formula, symmetry, functional, remark, heat of formation [eV/atom], measured
AuAg, P-3m1, PBEsol+D3(BJ), doubtful: it includes the strain energy of another functional's geometry, 0.02, "Ag0.5Au0.5 (alloy, Fm-3m): formation enthalpy = -0.95 kcal/mol (solid solution)"
Co2HfSc, P4/mmm, PET-OMat-S (machine-learned potential), -, -0.41, -
Al12Ni3CuNb8, R-3m, r²SCAN, -, -0.55, -
Al4Pt7Pd5, Amm2, r²SCAN, doubtful: it includes the strain energy of another functional's geometry, -0.71, -